Calculated properties

An O atom (bonded to 1 Ga and 2 Zn; 2.71 Å from the defect) at an O vacancy with one H 3.9 Å away (charge -1; as H on metal; the missing O was bonded to 3 Ga; the metals nearest to the vacant site are Ga at 1.3 Å, Ga at 1.5 Å, Zn at 1.8 Å, Zn at 3.2 Å and Zn at 3.3 Å) in amorphous Ga-Zn oxide (Ga:Zn = 1:1) was studied in HSE06 on r²SCAN geometries (remark: such values missed their lab check; a learned potential made the glass; metals trap two of the electrons), where its ¹⁷O quadrupole coupling C_Q (eQV_zz/h) equals 4.80 MHz.
An S atom (in CH3O3S, which has no bond to the surface; bonded to 3 O and C; accepting an H bond from N) of reacted MeSO3H (split into CH3O3S (with no bond to the surface) and H (on N)) on amorphous Si2N2O with 1.7 NH2, 3.4 OH and 3.4 NH per nm² (coverage 0.85 per nm²) was studied in HSE06 ΔSCF on r²SCAN+rVV10 geometries (remark: not checked against measurements; one small patch, and a learned potential made the glass; the surface is metastable, as it has a lower form; other products may be lower), where its S 2p3/2 core-level shift relative to S bonded to 3 O and C in gas-phase MeSO3H equals -2.40 eV.
Within B2GP-PLYP-D3(BJ)//ωB97X-D3(BJ), gaseous CrO2(OEt)2 (name: diethoxodioxochromium) (remark: not checked against measurements; the double hybrid and the other functionals disagree; spin-contaminated) is found to have a vertical IP of 13.33 eV, an adiabatic EA of 1.15 eV and a vertical detachment energy of the anion of 1.50 eV.
the aqueous conversion of [TeO(C2HO4)2(OH)3]⁻ (octahedral, singlet, ligand bound by 2 carboxyl O, protonated at carboxyl O ×2) to [TeO(C2O4)2(OH)]⁻ (octahedral, singlet, ligand bound by 4 carboxyl O) (balanced by liquid water; ligand, in any protonation state: oxalate) was studied in r²SCAN-D4/SMD//B3LYP-D4 with no outer waters (remark: not checked against measurements), where its standard Gibbs energy change (ΔG°, 25 °C) equals -26.1 kJ mol⁻¹.
Within r²SCAN ΔSCF on r²SCAN+rVV10 geometries, an In atom (in CH3In; bonded to C, and to C and Si of the surface) of reacted InMe3 (split into CH3In (on C and Si), CH3 (on Si) and CH3 (on C)) on bare 4H-SiC(11-20) (θ = 0.93 nm⁻²) (remark: not checked against measurements; other products may be lower) is found to have an In 3d5/2 core-level shift vs. In bonded to 3 C in gas-phase TMIn of -0.99 eV, a ΔBE_initial(In 3d5/2) vs. In bonded to 3 C in gaseous InMe3 of 1.14 eV and a core-hole screening contribution to the In 3d5/2 BE shift, referenced to In bonded to 3 C in gaseous TMI of -2.13 eV.
Within r2SCAN meta-GGA, a pair made of a barium substitutional on hafnium and a tantalum substitutional on hafnium in monoclinic HfO2 (net magnetization 1 μB (q = +2), 0 μB (q = +1)) (remark: one charge would lose its carrier to a band; from an extrapolated curve; such values missed their lab check) is found to have a ΔE_rel at q = +2, initial geometry q = +1 of 0.93 eV and a Huang-Rhys parameter for charge state +2, from the relaxed geometry of charge state +1 of 35.
Within rev-vdW-DF2//r²SCAN+rVV10, the reaction O-H* + O-Si(OH)3* → (O)2Si(OH)2* + H2O (condensation; following O-H* + SiCl4 → O-SiCl3* + HCl and then O-SiCl3* + H2O → O-SiCl2(OH)* + HCl and then O-SiCl2(OH)* + H2O → O-SiCl(OH)2* + HCl and then O-SiCl(OH)2* + H2O → O-Si(OH)3* + HCl; the grafted Si is bonded to one O of the surface) on hydroxylated α-Al2O3(0001), with 15.3 bridging OH per nm² (1.37 nm² cell) (remark: not checked against measurements) is found to have a reaction energy to the separated products of 1.25 eV, a ΔEr (to separated products, best site found) of 0.96 eV, a surface reaction energy before desorption of the gaseous product of 0.64 eV and an E_des of the gas-phase product of 0.61 eV.
An In atom (with a share of the trapped electrons; neighbours O at 2.10, 2.10, 2.21, 2.32 and 2.33 Å; nearest metal In at 2.89 Å; 2.29 Å from the defect) at an O vacancy (charge 0; the missing O was bonded to 3 In and 1 Zn; nearest metals In at 1.8 Å, Zn at 2.1 Å, In at 2.3 Å, In at 2.3 Å and Ga at 3.3 Å) in amorphous phase of In-Ga-Zn-O with 2:1:1 cation stoichiometry was studied in r2SCAN meta-GGA (remark: a learned potential made the glass), where its change in atomic-sphere s occupancy Δns (same atom, with the defect minus without) equals 0.06.
wurtzite AlN with In on 16.7% of the cation sites and La on 16.7% of the cation sites (stress-free, one quasi-random Al32In8La8N48 cell) was studied in DFT-LDA (remark: not checked against measurements), where its lattice parameter a equals 3.287 Å and its unit-cell parameter c equals 5.260 Å.
Within r2SCAN meta-GGA, Ge on Si's site next to interstitial C in diamond cubic Si (Fd-3m) (net spin 1 μB at charge +1 and 0 μB at charge 0) (remark: such values missed their lab check) is found to have a ΔE_rel at q = +1, initial geometry q = 0 of 0.08 eV, a Huang-Rhys parameter for charge state +1, from the relaxed geometry of charge state 0 of 2.6, an effective vibrational energy ħΩ of the charge +1 state along the +1/0 configuration coordinate of 31 meV, a ΔE_rel at q = 0, initial geometry q = +1 of 0.09 eV, a Huang-Rhys parameter for charge state 0, from the relaxed geometry of charge state +1 of 2.6 and an effective vibrational energy ħΩ of the charge 0 state along the +1/0 configuration coordinate of 33 meV.
An O atom (bonded to 3 In and 1 Zn; 2.95 Å from the defect) at an O vacancy holding one H (charge -1; as H on metal; the missing O was bonded to 2 In, 1 Ga and 1 Zn; nearest metals Ga at 1.6 Å, In at 2.1 Å, In at 2.2 Å, Zn at 2.9 Å and Zn at 3.0 Å) in amorphous phase of In-Ga-Zn-O with 3:2:1 cation stoichiometry was studied in r2SCAN meta-GGA (remark: not checked against measurements; a learned potential made the glass; it may ionize in a larger cell; metals trap two of the electrons, and in HSE06 such forms are almost never as stable as charge +1; without the cell's charged background, about 0.2 eV higher per unit of positive charge; with the core hole its sign may differ), where its initial-state chemical shift of the O 1s binding energy from its mean in the defect-free film equals -0.64 eV and its initial-state O 1s core-level binding energy shift relative to the same atom in the defect-free structure equals -0.19 eV.
A surface N atom (bonded to 2 Si, and to Ni of the adsorbate; 1.5 Å below the adsorbate-free surface's top heavy atom) beside the adsorbed product of the step N-H* + NiCp2 → N-Ni(C5H5)* + CpH on β-Si3N4(0001) with 6.0 NH2 and 6.0 NH per nm² (coverage 0.67 per nm²) was studied in PBEsol ΔSCF on r²SCAN+rVV10 geometries (remark: its lab check passed, but had no case like this; the product may have lower forms), where its BE(N 1s) relative to E_vac of the surface prior to adsorption (single-line experimental calibration) equals 399.71 eV and its N 1s relative binding energy (substrate line set to zero) equals -0.84 eV.